| Formula | Symmetry | System | Theory | Remark | Result |
|---|---|---|---|---|---|
| ferroelectric orthorhombic hafnium dioxide | - | Ti–O complex (Ti_{Hf}–O_{i}) | HSE06 | Ti_Hf–O_i(-6) may not be converged | pair binding energy (n-type limit, EF = Ec, > 0 is attractive) 0.02 eV |
| monoclinic zirconium oxide | P2_1/c | La–Ta complex (La_{Zr}–Ta_{Zr}) | HSE06 | - | pair binding energy (EF = Ev + Eg/2, > 0 is attractive) 0.29 eV; pair binding energy (n-type limit, EF = Ec, > 0 is attractive) 0.13 eV; pair binding energy (neutral pair from neutral constituents, > 0 is attractive) 4.12 eV |
| HfZrO4 | Pc | Mg on Hf's site next to Sr on Hf's site, an ordered alloy | HSE06 | the host may rearrange around Mg_Hf–Sr_Hf(+2); the host may rearrange around Mg_Hf(+1); a lower state of Mg_Hf(+1) may be missing; the host may rearrange around Sr_Hf(+1) | pair binding energy ((Mg_{Hf}–Sr_{Hf})^{2+} from Mg_{Hf}^{1+} + Sr_{Hf}^{1+}, > 0 is attractive) 1.13 eV |